DFT results

[optB88-vdW] TiNbRu3Ag [Amm2]: DOS near EF (about ±0.2 eV) = 0.640 states/eV per atom
[AM05] CaF2-type CoSi2, under biaxial strain of -1% in the (001) plane: DOS near EF (about ±0.2 eV) = 0.338 states/eV per atom, average electron speed at the Fermi level = 7.520 10⁵ m/s, direction-averaged Drude plasma frequency = 6.532 eV, bare in-plane plasma frequency ωp,ab = 6.495 eV, Drude ħω_p (c-axis component) = 6.604 eV, direction-averaged ρλ = 9.149 10⁻¹⁶ Ω m² [expt.: unstrained CoSi2 (Fm-3m): plasma energy 5.8 eV (optical)]